Calculated properties

When PdPt4 (I4/m) is calculated with r2SCAN (remark: the magnetic order is undecided), the maximum local moment m_max is 0.23 μB, the magnetic polarization J is 0.16 T, the magnitude of the spin polarization at the Fermi level is 8 % and the energy of the lowest non-ferromagnetic order relative to the ferromagnetic state is 0.0 meV per magnetic atom. In experiments on ZnV2O6 (C2), the density is 4350 kg/m³. When ZnV2O6 (Pbcn) is calculated with r2SCAN, the ρ is 4.84 g/cm^3, the energy above the convex hull of competing phases is 11 meV per atom and the energy of cohesion is 5.42 eV per atom. When Ag2ZnSiTe2Se2 (C2) is calculated with r2SCAN+rVV10, the G is 16 GPa and the Young's modulus is 43 GPa. We ran r2SCAN+U+rVV10 on LiMnO(AsO4) (P-1) and found that its G is 72 GPa and its Young's modulus is 176 GPa. When a (20-1) slab of V5Te4 (vanadium telluride) (C2/m) is calculated with r2SCAN (remark: on (20−1), next to V), the r2SCAN H2* dissociation barrier is 1.98 eV, the r2SCAN H2(g) dissociative chemisorption barrier is 1.72 eV, the final-state energy for H2 dissociation onto adjacent sites (r2SCAN) is 1.61 eV and the transition-state energy ETS for dissociative adsorption of H2 (r²SCAN) is 1.72 eV. We ran RPBE on Ta3Mo4 (I4/mmm) and found that its RPBE-calculated adsorption energy E_ads for CO is -1.648 eV. We ran r2SCAN on intermetallic SmCu4Be (P-6m2) (remark: 4f moments left out) and found that its net magnetic moment μ is 0.0 μB per atom. When a tantalum triselenide(10-2) slab (P2_1/m) is calculated with rev-vdW-DF2, the electron work function is 5.3 eV. We ran r2SCAN+D4 on a (001) slab of Ta2Se (tantalum selenide) (P4/nmm) and found that its electron work function is 3.7 eV. We ran r2SCAN on an ordered AgIn0.5Ga0.5TeSe(20-1) slab (C2) and found that its E_surf is 0.3 J m⁻². We ran r2SCAN on La2Sc2O5 (lanthanum scandium oxide) (Imma) and found that its enthalpy of formation is -3.5 eV per atom. We ran r2SCAN on the (001) surface of Cu3(AsO4)2 (P-1) and found that its ionisation energy is 7.0 eV. We ran r2SCAN on a (012) slab of YMoN2 (yttrium molybdenum nitride) (Pnma) and found that its electron work function is 3.7 eV. We ran the study of a defect (r2SCAN+rVV10, against HSE06's band edges) on interstitial C (C_i) in CuAu-ordered In0.5Ga0.5Sb (P-4m2) and found that its ΔEf of the defect at midgap under optimal growth conditions for its formation is 4.25 eV and its interstitial formation energy at mid-gap (elemental reference) is 4.25 eV. When TiAl2Si (I-4m2) is calculated with r2SCAN, the calculated bandgap is 0.0 eV. When interstitial P (P_i) in intermetallic Co4Ni3 (P6_3/m) is calculated with r2SCAN, the binding energy Eb of one inserted P atom is -1.80 eV, the relaxation volume of one P interstitial is 19.0 Å^3 and the change in total magnetic moment of the cell on adding one P atom is -0.79 μB. We ran r2SCAN+rVV10 on orthorhombic tungsten(IV) telluride and found that its atomic volume is 26 Å^3/atom. When Ba2GaHP4O14 (P-1) is calculated with r2SCAN+U ΔSCF, scaled to measurement, the estimated lowest 4f→5d absorption energy of Ce³⁺ is 4.38 eV. We ran r2SCAN+rVV10 on intermetallic TiPd6Bi (P4/mmm) and found that its G is 61 GPa and its Young's modulus is 163 GPa. We ran r2SCAN+rVV10 on an aluminum orthotantalate(110) slab (C2/m) and found that its E_surf is 1.2 J m⁻². We ran r2SCAN on a dilute W impurity in intermetallic FeCo4Ga (C2/m) and found that its solution enthalpy ΔH_sol of tungsten is 0.72 eV, its E_sol(W) at the solubility limit is 0.72 eV and its V(cell with one W solute) − V(pristine cell) is 4.4 Å^3. We ran HSE06, as a correction to r2SCAN+rVV10 on a SbAsSe3(001) slab (Pnma) and found that its HSE06 ionization potential of the most stable surface is 5.23 eV and its EA (HSE06) is 4.37 eV. We ran G0W0@r2SCAN (with r2SCAN's spin-orbit coupling added) on Sn5O6 (tin oxide) (P2_1/c) and found that its calculated lowest direct energy gap at the G0W0 level including spin–orbit interaction is 2.73 eV and its calculated difference between the direct and fundamental band gaps (G0W0+SOC) is 0.11 eV. When Mg2SnSiP4 (I-4) is calculated with HSE06, the calculated bandgap is 2.3 eV.